Computed values

At the r2SCAN level, a Zn atom (bonded to 4 O; 3.84 Å from the defect) at an O vacancy (charge 0; the missing O was bonded to 2 In, 1 Ga and 1 Zn; nearest metals Ga at 1.6 Å, In at 1.9 Å, Zn at 2.0 Å, In at 2.3 Å and In at 3.6 Å) in a-InGaZnO4 (cooling rate 270 K/ps) (remark: not checked against measurements; a learned potential made the glass; with the core hole its sign may differ) shows an initial-state contribution to the Zn 1s binding energy shift from the average over Zn atoms in the defect-free film of -0.06 eV and an initial-state contribution to the Zn 1s binding energy shift, referenced to the same atom with no defect present of 0.17 eV.